Computed values

orthorhombic CaYPdPt (#38) by DFT (r2SCAN) → volume per atom 22.5 A^3/atom
PbTe3 (I4/mmm) by r2SCAN+rVV10 → plasma frequency 7.67 eV, square root of the mean-square Fermi velocity 13.9 ×10⁵ m/s, ρ·λ 11.9 ×10⁻¹⁶ Ω m², minimum plasma frequency 7.40 eV, ω_p,max 8.19 eV, ρλ product along the best axis 9.58 ×10⁻¹⁶ Ω m²
hexagonal K3NaRe2O9 (#194) by DFT (r2SCAN) → formation energy -2.02 eV/atom
orthorhombic Y2PdS (#63) by DFT (r2SCAN) → imaginary part of the interband dielectric function at 0.5 eV 43, imaginary part of the interband dielectric function at 0.75 eV 32, imaginary part of the interband dielectric function at 1 eV 18, imaginary part of the interband dielectric function at 1.25 eV 11, imaginary part of the interband dielectric function at 1.5 eV 11, imaginary part of the interband dielectric function at 2 eV 12